{"formula": "Pt5Co", "sg": "Amm2", "xc": "PBEsol+DMFT", "max. long-lived d moment (PM state) [Bohr magnetons]": 1.860, "maximum equal-time d-shell moment [Bohr magnetons]": 2.013}
{"formula": "(11-20)-oriented Au2Pd surface", "sg": "R-3m", "case": "7.1 Å thick", "xc": "DFT (PBEsol)", "remark": "doubtful", "DOS near EF (about ±0.2 eV) [states/eV per atom]": 0.576}
{"formula": "Al5IrCo4", "sg": "C2/m", "xc": "SevenNet-l3i5 (machine-learned potential)", "average volume per atom [Å^3/atom]": 12.1}
{"formula": "PtAl4Si", "sg": "R-3m", "case": "neutral Al-on-Si antisite, 24-atom cell, from the pure elements", "xc": "MACE-MPA-0 (machine-learned potential)", "formation enthalpy [eV]": 0.47}
{"formula": "Al2PdPtZr2", "sg": "P-6m2", "case": "copper incorporated on the palladium sublattice (Cu(Pd)), 1 out of 6", "xc": "r2SCAN+SOC", "remark": "doubtful", "substitutional energy [eV]": 1.02}
{"formula": "(010)-oriented CoBa2N2 surface", "sg": "C2/m", "case": "8.4 Å thick", "xc": "DFT (PBEsol)", "work function [eV]": 2.59}
{"formula": "Al5Mn", "sg": "P21/m", "case": "neutral aluminum-site vacancy (V(Al)) (site 4 of 4), 36-atom simulation cell, Al-rich chemical potentials", "xc": "DFT (r2SCAN)", "remark": "doubtful: the cells may be in different spin or electronic states, so their differences needn't come from the stated change", "formation enthalpy [eV]": 0.07}
{"formula": "MgVO3", "sg": "Cmcm", "case": "Cl substituting for O (2-fold site), 1 in 18", "xc": "DFT (PBEsol)", "total spin magnetic moment of the cell [Bohr magnetons]": 7, "highest spin magnetic moment among all atomic sites [Bohr magnetons]": 1.577}